First-principles data

polar orthorhombic HfO2 (space group Pca2_1) with 12.5% of the cations replaced by Nb and 6.25% of the anions replaced by N, zero external stress, one special quasi-random Hf28Nb4O60N4 cell, domain-wall-free switching with interchange of the spacer and polar layers / DFT (PBEsol) (remark: not checked against measurements) / switching barrier: 97.8 meV per formula unit / energy of the reversed state relative to the start, with the dopants left in place: 40.7 meV per formula unit / spontaneous polarization (half the charge switched along c): 56.0 μC/cm²
wurtzite AlN with Sc on 33.3% of the cation sites, (0001) film at +3% biaxial strain, one quasi-random Al32Sc16N48 cell, uniform polarization reversal through the layered hexagonal structure / DFT-LDA (remark: not checked against measurements) / switching barrier: 24.6 meV per formula unit / energy of the reversed state relative to the start, with the dopants left in place: 1.2 meV per formula unit
polar orthorhombic HfO2 (space group Pca2₁), (101)-oriented film under 0% epitaxial (biaxial) strain, coherent switching in which polar and spacer layers interchange / DFT (PBEsol) (remark: not checked against measurements) / switching barrier: 70.5 meV per formula unit / spontaneous polarization (half the charge switched along c): 54.4 μC/cm²
Pca2₁ HfO2 with 6.25% Ce on the cation sites, 0% biaxially strained (001) film, disorder represented by a single Hf30Ce2O64 SQS, concerted polarization flip via Pbcm as the oxygens pass between cations from one side of their plane to the other / r2SCAN meta-GGA (remark: not checked against measurements) / switching barrier: 180.5 meV per formula unit / energy of the reversed state relative to the start, with the dopants left in place: -0.1 meV per formula unit / spontaneous polarization (half the charge switched along c): 70.8 μC/cm²
Pca2₁ HfO2 with 6.25% Si on the cation sites, (111) film with εxx = εyy = -2% in the film plane, one Hf30Si2O64 SQS supercell, all polar units switched together via the tetragonal phase / DFT (PBEsol) (remark: not checked against measurements; the tetragonal structure is distorted) / switching barrier: 12.8 meV per formula unit / energy of the reversed state relative to the start, with the dopants left in place: -0.8 meV per formula unit / spontaneous polarization (half the charge switched along c): 41.0 μC/cm²
polar orthorhombic (Pca21) HfO2 with Ca on 3.12% of the cation sites and compensating vacancies on 1.56% of the O sites, (001) film with εxx = εyy = -2% in the film plane, one Hf31CaO63 SQS supercell, all polar units switched together via the tetragonal phase / DFT-LDA (remark: not checked against measurements) / switching barrier: 60.3 meV per formula unit / energy of the reversed state relative to the start, with the dopants left in place: 20.4 meV per formula unit / spontaneous polarization (half the charge switched along c): 57.0 μC/cm²
polar orthorhombic (Pca21) HfO2 with Mg on 3.12% of the cation sites and compensating vacancies on 1.56% of the O sites, (111) film with εxx = εyy = +2% in the film plane, one Hf31MgO63 SQS supercell, all polar units switched together via the tetragonal phase / DFT (PBEsol) (remark: not checked against measurements; the tetragonal structure is distorted) / switching barrier: 46.5 meV per formula unit / energy of the reversed state relative to the start, with the dopants left in place: 5.7 meV per formula unit / spontaneous polarization (half the charge switched along c): 45.5 μC/cm²
wurtzite GaN with 25% Sc on the cation sublattice, the Sc atoms occupying only every other basal plane, stress-free Ga36Sc12N48 supercell, lowest-barrier unconstrained polarization reversal pathway found in 48 f.u. / r²SCAN+rVV10 (remark: not checked against measurements) / switching barrier: 94.1 meV per formula unit
polar orthorhombic (Pca21) ZrO2 with Pb on 9.38% of the cation sites and compensating vacancies on 4.69% of the O sites, zero external stress, one special quasi-random Zr29Pb3O61 cell, domain-wall-free switching with interchange of the spacer and polar layers / HSE06 on r²SCAN+rVV10 geometries (remark: not checked against measurements) / switching barrier: 41.8 meV per formula unit
polar orthorhombic (Pca21) Hf0.5Zr0.5O2 with Ge on 3.12% of the cation sites and uncompensated vacancies on 1.56% of the O sites, stress-free, one quasi-random Zr16Hf15GeO63 cell, uniform polarization reversal through the tetragonal structure / r²SCAN+rVV10 (remark: not checked against measurements) / switching barrier: 46.1 meV per formula unit / energy of the reversed state relative to the start, with the dopants left in place: 28.7 meV per formula unit / spontaneous polarization (half the charge switched along c): 48.2 μC/cm²
polar orthorhombic (Pca21) ZrO2 with Y on 6.25% of the cation sites and compensating vacancies on 1.56% of the O sites, (111) film at +1% biaxial strain, one quasi-random Zr30Y2O63 cell, uniform polarization reversal through the tetragonal structure / HSE06 on r²SCAN+rVV10 geometries (remark: not checked against measurements) / switching barrier: 27.5 meV per formula unit
wurtzite AlN co-doped with Mg (16.7% of cation sites) and Ta (8.33% of cation sites), (0001)-oriented film at +3% epitaxial strain, biaxial, one Al36Mg8Ta4N48 special quasirandom structure, uniform switching through the hexagonal layered (h-BN-type) phase / r2SCAN meta-GGA (remark: not checked against measurements) / switching barrier: 130.7 meV per formula unit / energy of the reversed state relative to the start, with the dopants left in place: 6.1 meV per formula unit / spontaneous polarization (half the charge switched along c): 111.4 μC/cm²
wurtzite AlN with 16.7% In on the cation sublattice, the In atoms occupying only every other basal plane, stress-free Al40In8N48 supercell, lowest-barrier unconstrained polarization reversal pathway found in 48 f.u. / r²SCAN+rVV10 (remark: not checked against measurements) / switching barrier: 96.3 meV per formula unit
HfO2 (polar orthorhombic, Pca2_1) co-doped with Y on 6.25% and Si on 3.12% of cation sites, with charge-compensating vacancies on 1.56% of the O sublattice, zero external stress, one special quasi-random Hf29Y2SiO63 cell, domain-wall-free switching with interchange of the spacer and polar layers / DFT (PBEsol) (remark: not checked against measurements; includes an atom's hop to another site; another path to the same state is lower) / switching barrier: 95.2 meV per formula unit
polar orthorhombic ZrO2 (space group Pca2₁), (001) film, biaxial strain ε = -1%, uniform switching, oxygen passing through the cation planes via the Pbcm structure / r2SCAN meta-GGA (remark: not checked against measurements) / switching barrier: 140.1 meV per formula unit / spontaneous polarization (half the charge switched along c): 66.5 μC/cm²
polar orthorhombic (Pca21) Hf0.5Zr0.5O2 with Y on 6.25% of the cation sites and compensating vacancies on 1.56% of the O sites, no applied stress, one quasirandom Hf15Zr15Y2O63 supercell, single-domain homogeneous reversal by way of the T phase (P4_2/nmc) / r²SCAN+rVV10 (remark: not checked against measurements) / switching barrier: 46.5 meV per formula unit / energy of the reversed state relative to the start, with the dopants left in place: 16.5 meV per formula unit / spontaneous polarization (half the charge switched along c): 48.8 μC/cm²
wurtzite Al0.75Sc0.25N with Zn on 4.17% of the cation sites and O on 4.17% of the anion sites, stress-free, one quasi-random Al34Sc12Zn2N46O2 cell, uniform polarization reversal through the layered hexagonal structure / HSE06 on r²SCAN+rVV10 geometries (remark: not checked against measurements) / switching barrier: 131.3 meV per formula unit
Sc-doped wurtzite AlN with Sc on 27.1% of cation sites, cell relaxed to zero stress, single Al35Sc13N48 SQS, all units switched together via the layered hexagonal phase / DFT-LDA (remark: not checked against measurements) / switching barrier: 70.5 meV per formula unit / energy of the reversed state relative to the start, with the dopants left in place: 2.7 meV per formula unit
wurtzite GaN co-doped with Ca (25% of cation sites) and Si (25% of cation sites), cell relaxed to zero stress, single Ga24Ca12Si12N48 SQS, all units switched together via the layered hexagonal phase / DFT-LDA (remark: not checked against measurements) / switching barrier: 334.4 meV per formula unit / energy of the reversed state relative to the start, with the dopants left in place: 2.3 meV per formula unit / spontaneous polarization (half the charge switched along c): 123.4 μC/cm²
polar o-HfO2 co-doped on the cation sublattice with Lu (3.12%) and Nb (3.12%), 0 GPa, one Hf30LuNbO64 quasirandom supercell, spatially uniform +P to −P switching, cross-plane oxygen motion through Pbcm / DFT-LDA (remark: not checked against measurements) / switching barrier: 159.1 meV per formula unit / energy of the reversed state relative to the start, with the dopants left in place: 0.2 meV per formula unit / spontaneous polarization (half the charge switched along c): 67.2 μC/cm²
Y-doped wurtzite GaN with Y on 16.7% of cation sites, (0001) film, +1% biaxial strain, one Ga40Y8N48 SQS, lowest-barrier unconstrained switching path found, 48 f.u. / r2SCAN meta-GGA (remark: not checked against measurements) / switching barrier: 81.8 meV per formula unit
Pca2₁ HfO2 with 6.25% Ti on the cation sites, -3% biaxially strained (001) film, disorder represented by a single Hf30Ti2O64 SQS, concerted polarization flip via Pbcm as the oxygens pass between cations from one side of their plane to the other / r2SCAN meta-GGA (remark: not checked against measurements) / switching barrier: 118.9 meV per formula unit / energy of the reversed state relative to the start, with the dopants left in place: 0.1 meV per formula unit / spontaneous polarization (half the charge switched along c): 66.5 μC/cm²
Yb-doped wurtzite AlN with Yb on 4.17% of cation sites, cell relaxed to zero stress, single Al46Yb2N48 SQS, all units switched together via the layered hexagonal phase / DFT (PBEsol) (remark: not checked against measurements) / switching barrier: 185.6 meV per formula unit / energy of the reversed state relative to the start, with the dopants left in place: 0.0 meV per formula unit / spontaneous polarization (half the charge switched along c): 130.7 μC/cm²
Mg-doped wurtzite ZnO with Mg on 33.3% of cation sites, (0001)-oriented film at +1% epitaxial strain, biaxial, one Zn32Mg16O48 special quasirandom structure, uniform switching through the hexagonal layered (h-BN-type) phase / r²SCAN+rVV10 (remark: not checked against measurements) / switching barrier: 146.3 meV per formula unit / energy of the reversed state relative to the start, with the dopants left in place: -0.1 meV per formula unit